Computed values

Calculations on alpha-germanium(II) telluride (space group R3m) (at a pressure of 0.5 GPa) with PET-MAD-S 1.6 (machine-learned potential) yield a κl,avg (300 K) of 4.814 W m⁻¹ K⁻¹, a κph(300 K) perpendicular to the c axis of 5.559 W m⁻¹ K⁻¹, a lattice thermal conductivity parallel to c (300 K) of 3.323 W m⁻¹ K⁻¹ and a direction-averaged lattice contribution to the thermal conductivity at room temperature with every element isotopically pure of 4.997 W m⁻¹ K⁻¹. In experiments on GeTe (R3m), the thermal conductivity is 3 W/(m K) (1e+21 carriers per cm³, 300 K, lattice part, pristine, p-type). In experiments on GeTe (R3m) at ambient pressure, the thermal conductivity is 8 W/(m K) (300 K). In experiments on GeTe (rhombohedral, R3m), the thermal conductivity is 8 W/(m K) (300 K, total, p-type with high carrier concentration).

Calculations on MgCdHg3Se5 (space group R3m) with DFT-PBEsol (remark: doubtful) yield a κl,avg (300 K) of 1.375 W m⁻¹ K⁻¹, a κph(300 K) perpendicular to the c axis of 1.673 W m⁻¹ K⁻¹, a lattice thermal conductivity parallel to c (300 K) of 0.780 W m⁻¹ K⁻¹ and a direction-averaged lattice contribution to the thermal conductivity at room temperature with every element isotopically pure of 1.389 W m⁻¹ K⁻¹.

Calculations on SrMg2N2 (space group P-3m1) with PET-OMat-S+D3(BJ) (machine-learned potential) yield a κl,avg (300 K) of 11.71 W m⁻¹ K⁻¹, a κph(300 K) perpendicular to the c axis of 13.45 W m⁻¹ K⁻¹, a lattice thermal conductivity parallel to c (300 K) of 8.225 W m⁻¹ K⁻¹ and a direction-averaged lattice contribution to the thermal conductivity at room temperature with every element isotopically pure of 11.93 W m⁻¹ K⁻¹.

With PET-OMat-S (machine-learned potential), we obtain for 4H-zinc(II) sulfide (at a pressure of 5 GPa) a κl,avg (300 K) of 32.77 W m⁻¹ K⁻¹, a κph(300 K) perpendicular to the c axis of 34.27 W m⁻¹ K⁻¹, a lattice thermal conductivity parallel to c (300 K) of 29.79 W m⁻¹ K⁻¹ and a direction-averaged lattice contribution to the thermal conductivity at room temperature with every element isotopically pure of 37.49 W m⁻¹ K⁻¹. Experiment gives ZnS (wurtzite, P63mc) at ambient pressure a thermal conductivity of 27 W/(m K) (in the basal plane). Experiment gives ZnS (zincblende, F-43m) at ambient pressure a thermal conductivity of 0.26 W/(cm K) (300 K).

Calculations on In2AlN3 (space group P3m1) (at a pressure of 5 GPa) with PET-OMAD-S (machine-learned potential) yield a κl,avg (300 K) of 56.52 W m⁻¹ K⁻¹, a κph(300 K) perpendicular to the c axis of 63.83 W m⁻¹ K⁻¹, a lattice thermal conductivity parallel to c (300 K) of 41.91 W m⁻¹ K⁻¹ and a direction-averaged lattice contribution to the thermal conductivity at room temperature with every element isotopically pure of 56.88 W m⁻¹ K⁻¹.

With PET-OMat-S (machine-learned potential), we obtain for MgCd2Se2Te (space group Cm) a κl,avg (300 K) of 4.484 W m⁻¹ K⁻¹ and a direction-averaged lattice contribution to the thermal conductivity at room temperature with every element isotopically pure of 4.565 W m⁻¹ K⁻¹.

With PET-MAD-S 1.6+D3(BJ) (machine-learned potential), we obtain for WSTe (space group R3m) a κl,avg (300 K) of 20.77 W m⁻¹ K⁻¹, a κph(300 K) perpendicular to the c axis of 30.26 W m⁻¹ K⁻¹, a lattice thermal conductivity parallel to c (300 K) of 1.802 W m⁻¹ K⁻¹ and a direction-averaged lattice contribution to the thermal conductivity at room temperature with every element isotopically pure of 21.82 W m⁻¹ K⁻¹.

With PET-OMat-S (machine-learned potential), we obtain for GaAlBAs3 (space group P3m1) (at a pressure of 7.5 GPa) a κl,avg (300 K) of 21.27 W m⁻¹ K⁻¹, a κph(300 K) perpendicular to the c axis of 25.40 W m⁻¹ K⁻¹, a lattice thermal conductivity parallel to c (300 K) of 12.99 W m⁻¹ K⁻¹ and a direction-averaged lattice contribution to the thermal conductivity at room temperature with every element isotopically pure of 21.55 W m⁻¹ K⁻¹.

Calculations on InBN2 (space group P-4m2) (-0.75% equibiaxial strain in (110)) with PET-MAD-S 1.6 (machine-learned potential) yield a κl,avg (300 K) of 31.21 W m⁻¹ K⁻¹, a κph(300 K) perpendicular to the c axis of 32.59 W m⁻¹ K⁻¹, a lattice thermal conductivity parallel to c (300 K) of 28.46 W m⁻¹ K⁻¹ and a direction-averaged lattice contribution to the thermal conductivity at room temperature with every element isotopically pure of 31.42 W m⁻¹ K⁻¹.

Calculations on B2NP (space group Pmn21) (-1.5% uniaxial deformation along [010]) with PET-OMat-S (machine-learned potential) yield a κl,avg (300 K) of 64.40 W m⁻¹ K⁻¹ and a direction-averaged lattice contribution to the thermal conductivity at room temperature with every element isotopically pure of 67.95 W m⁻¹ K⁻¹.

Calculations on CdHg4Te5 (space group Imm2) with DFT-PBEsol (remark: doubtful) yield a κl,avg (300 K) of 1.380 W m⁻¹ K⁻¹ and a direction-averaged lattice contribution to the thermal conductivity at room temperature with every element isotopically pure of 1.383 W m⁻¹ K⁻¹.

With DFT-PBEsol, we obtain for AlGa3N4 (space group P-43m) a κl,avg (300 K) of 118.2 W m⁻¹ K⁻¹ and a direction-averaged lattice contribution to the thermal conductivity at room temperature with every element isotopically pure of 130.9 W m⁻¹ K⁻¹.